First-principles data

| formula | symmetry | case | functional | near-Fermi-level density of states (DOS, window half-width ≈ 0.4 eV) [states/eV per atom] |
|---|---|---|---|---|
| Ti6Pt7Al16 | Fm-3m | Ag substituting for Pt (site 1 of 2), 1 in 7 | SCAN | 0.318 |